Computed values

* TlAlSiO<sub>4</sub> [Pnma, orthorhombic]: r2SCAN shifted to the HSE06 gap zero-frequency electronic refractive index 1.76, optical dielectric constant 3.11, refractive index at 589 nm 1.79, birefringence Δn at long wavelengths 0.030, birefringence value (Δn) at λ = 589 nm 0.034, constringence 36 [experiment: TlAlSiO4 (phase not stated): refractive index 1.755 (at 589 nm, least principal value)]
* RbNaZrCl6 [P-31c]: r2SCAN+rVV10 shifted to the HSE06 gap zero-frequency electronic refractive index 1.68, optical dielectric constant 2.81, refractive index at 589 nm 1.71, birefringence Δn at long wavelengths 0.000, birefringence value (Δn) at λ = 589 nm 0.001, constringence 29
* Y<sub>6</sub>MgTe<sub>8</sub> [Fm-3m, cubic]: r2SCAN+rVV10 lightness (L*) 43, CIE a* 2, yellowness (b*) -25, CIELAB chroma 25
* Sc<sub>5</sub>Rh<sub>4</sub>Cu [P4/mmm, tetragonal]: r2SCAN meta-GGA ε<sub>2</sub>^inter(3 eV) 6.4, ε<sub>2</sub>^inter(5 eV) 12